Computed values

Co2Pd2Ni5 [C2/m, no. 12] / EAM (force field) / average volume per atom: 12 Å³ per atom
V9S8 [P1, no. 1] / LDA (remark: doubtful: the average over energy may be far from the value at the Fermi level itself, and can even change the other way) / density of states within about 0.4 eV of the Fermi energy: 0.637 states/eV per atom
MoCo3Si5 [I-4m2, no. 119], neutral interstitial Co (Co_{i}), periodic cell with 36 atoms / optB88-vdW / density of states within about 0.4 eV of the Fermi energy: 0.276 states/eV per atom
La2RhAs2 [P63/mmc], (11-20) surface, 6.4 Å film / PBEsol / calculated band gap Eg: 0.0 eV
TiTcPtAl [F-43m, no. 216] / PBEsol / G_Hill: 118.3 GPa / aggregate Young's modulus Y (VRH): 301.7 GPa / C11: 387.4 GPa / C12: 142.0 GPa / C44: 115.4 GPa
LaSc2Ni [P4/mmm, no. 123], Mn replacing Ni (Mn_{Ni}), 1/8 substitution / MACE-MPA-0 (machine-learned potential) / ΔE_sub: 1.1 eV
Co3Cu2Al2 [R3m, no. 160], Ir replacing Co (Ir_{Co}) (site 1 of 3), dopant: Ir, 8.33% / r2SCAN / length of lattice vector a: 2.630 Å / cell parameter along the c axis: 43.33 Å / average distance from the dopant site to its 12 nearest neighbors: 2.590 Å / relative variation of the volume per atom: 1.285 %
CoN2O2I [Pnma], C substituting for N (site 1 of 2), 1 in 16 / DD-RSH-CAM / cell spin magnetic moment: 1 μB
NbRu4CuAl4 [Amm2], (010) surface, 6.3 Å film / PBEsol / E_vac − EF: 4.8 eV
Ru4IrPtNi2Al8 [Fmm2, no. 42] / HSE06 / calculated band gap Eg: 0.0 eV
Sc6AsP2Sb3 [C2/m], neutral Sb-on-P antisite, 36-atom cell / PBEsol / density of states within about 0.4 eV of the Fermi energy: 0.268 states/eV per atom
Ca3Ni7Ge2 [R-3m, no. 166] / MACE-MPA-0 (machine-learned potential) / average volume per atom: 15 Å³ per atom